compound  case  theory  remark  result
thermal ALD of NiSi on Ni/Si-terminated NiSi(111) from Ni(dmap)2, then SiH2I2  doses: 10 Pa for 2 s then 100 Pa for 10 s, with 5 s purges, dmap: 1-dimethylamino-2-propoxide  a mean-field microkinetic model on optB88-vdW//rev-vdW-DF2 (worse than guessing on published processes)  this model missed its lab check; the precursor already loosens a ligand as it lands; the model has no sink for the precursor's carbon, so any that stays limits growth; some by-products' volatility is assumed; saturation is unsure, as dense layers rebuild the surface; self-limited growth, with solid C favoured; the amount may depend on the film's assumed reach  net Ni deposition per ALD cycle at 200 °C 0.69 atoms/nm²; net Si deposition per ALD cycle at 200 °C 0.68 atoms/nm²
ALD cycle of NiCp2 then O2 depositing Ni thermally on Ni(111)  doses: 10 Pa for 2 s then 100 Pa for 10 s, with 5 s purges  a mean-field microkinetic model on r²SCAN+rVV10//rev-vdW-DF2 (worse than guessing on published processes)  this model missed its lab check; the growth of metal is probably false, as such processes give oxides; the model has no sink for the precursor's carbon, so any that stays limits growth; saturation is unsure, as dense layers rebuild the surface; self-limited growth  net Ni deposition per ALD cycle at 300 °C 2.2 atoms/nm²; net Ni deposition per ALD cycle at 400 °C 2.4 atoms/nm²
thermal atomic layer deposition of NiAl on the Al/Ni-terminated NiAl(110) surface with sequential Ni(CO)4 and Al(CH3CH(CH2)CH3)3 pulses  doses: 10 Pa for 2 s then 100 Pa for 10 s, with 5 s purges  a mean-field microkinetic model on RPBE//rev-vdW-DF2 (worse than guessing on published processes)  this model missed its lab check; growth from the precursor alone may be false; the model has no sink for the precursor's carbon, so any that stays limits growth; unlimited, CVD-like growth from an endless supply of gas, off the film's composition  net Ni deposition per ALD cycle at 100 °C 52 atoms/nm²; net Ni deposition per ALD cycle at 200 °C 4600 atoms/nm²; net Ni deposition per ALD cycle at 300 °C 6400 atoms/nm²
thermal ALD of Ni2Si on Ni-terminated δ-Ni2Si(100) (axes b < a < c) from Ni(Me-amd)2, then Si2Cl6, then H2  doses: 10 Pa for 2 s then 100 Pa for 10 s then 100 Pa for 10 s, with 5 s purges, Me-amd: N,N'-dimethylacetamidinate  a mean-field microkinetic model on rev-vdW-DF2 (worse than guessing on published processes)  this model missed its lab check; growth from the precursor alone may be false; the precursor already loosens a ligand as it lands; the model has no sink for the precursor's carbon, so any that stays limits growth; by-products leave only because the model's crowding weakens their binding; unlimited, CVD-like growth from an endless supply of gas, off the film's composition, with solid Si3N4 favoured  net Ni deposition per ALD cycle at 100 °C 1300 atoms/nm²; net Si deposition per ALD cycle at 100 °C 0.040 atoms/nm²
thermal ALD of NiSi2 on Si-terminated NiSi2(111) using Ni(EtCp)2 and SiH2I2 dosed in that order  doses: 10 Pa for 2 s then 100 Pa for 10 s, with 5 s purges  a mean-field microkinetic model on rev-vdW-DF2 (worse than guessing on published processes)  this model missed its lab check; growth from the precursor alone may be false; the model has no sink for the precursor's carbon, so any that stays limits growth; saturation is unsure, as dense layers rebuild the surface; unlimited, CVD-like growth from an endless supply of gas, off the film's composition, with solid C favoured  net Ni deposition per ALD cycle at 300 °C 68 atoms/nm²; net Si deposition per ALD cycle at 300 °C 0.0082 atoms/nm²